orthorhombic SrPdZn2 (Cmcm)
functional: r2SCAN meta-GGA
elastic constant (C11): 89.2 GPa
elastic constant (C12): 27.7 GPa
elastic constant (C13): 53.3 GPa
elastic constant (C22): 65.5 GPa
elastic constant (C23): 21.8 GPa
elastic constant (C33): 72.8 GPa

tetragonal Rh3IrPt4 (I4/mmm)
functional: r2SCAN meta-GGA
shear modulus: 119 GPa
Young's modulus: 313 GPa
Poisson ratio: 0.32
density: 18.3 g/cm³
hydrostatic bulk modulus: 288 GPa
universal anisotropy index: 0.24

Hf2ZrTi3N6 (C2/m)
functional: r2SCAN meta-GGA
field gradient Vzz (Hf): -0.99 ×10²¹ V/m²
field gradient's asymmetry (Hf): 0.25
quadrupole coupling size (Hf): 80.4 MHz
highest NQR line (Hf): 17.1 MHz
field gradient Vzz (Zr): 0.13 ×10²¹ V/m²
field gradient's asymmetry (Zr): 0.67

tetragonal Ba2Sc2Bi2S (I4/mmm)
functional: r2SCAN+rVV10
mean Bader basin volume (Ba): 32.2 Å³
mean Bader basin volume (Sc): 13.0 Å³
mean Bader basin volume (Bi): 51.4 Å³
mean Bader basin volume (S): 25.3 Å³